At the DD-PBE0 on HSE06 geometries level, Pt on Ga's site in wurtzite GaN (P63mc) (charge -1, spin 1, about C3v symmetry, nucleus: Ga with 4 N at 1.90 to 1.96 Å, 3.03 Å from the atom with the most spin, mean of 3 alike) (remark: the isotropic part lacks core polarization) shows a Fermi contact term for ⁶⁹Ga of 20.3 MHz and a ⁶⁹Ga anisotropic hyperfine parameter b (A∥ = a + 2b) of 1.91 MHz.
According to PBEsol on HSE06 geometries, a Hg-on-Ga substitution in β-Ga2O3 (C2/m, #12) (charge +1, spin 1, on the Ga site with 6 O at a mean 2.00 Å, about Cs symmetry, nucleus: Ga with 6 O at 1.92 to 2.08 Å, 3.14 Å from the atom with the most spin, mean of 2 alike) (remark: the isotropic part lacks core polarization) has a Fermi contact term for ⁶⁹Ga of -20.1 MHz and a ⁶⁹Ga anisotropic hyperfine parameter b (A∥ = a + 2b) of 0.35 MHz.